Computed values

triclinic CaO12Sn3Ti4 (P-1, #2) by GGA-PBEsol -> shear modulus 35 GPa, Young's modulus 86 GPa
orthorhombic Mg3Se2Te (Cmcm, #63) by r²SCAN+rVV10 -> computed band gap 2.47 eV
cubic FRb3Te (Pm-3m, #221) by r²SCAN+rVV10 -> volume 32.7 Å³/atom
trigonal As2Mg2Sr (P-3m1, #164) by r²SCAN -> hole mass in the heaviest direction 0.69 mₑ, holes' distance to the next band at their edge 0.00 eV, holes' least distance to the next band, among the states near their edge 0.00 eV, distance from the holes' edge to the other spin's 0.00 eV